Computed values

At the DFT-HSE06 level, Ca2BeO3 (Cmcm) shows a computed direct gap E_g^dir of 5.15 eV.
At the DFT-r2SCAN level, monoclinic Fe₈ScTb₂PrSi₄C₄ (C2/c, No. 15) (remark: 4f moments left out) shows a largest site-resolved magnetic moment of 1.94 μ_B, a saturation magnetic polarisation J_s of 0.00 T, an unsigned degree of spin polarisation at E_F of 0.00 % and an energetic preference for ferromagnetism over the lowest-lying alternative ordering of -140 meV per magnetic atom.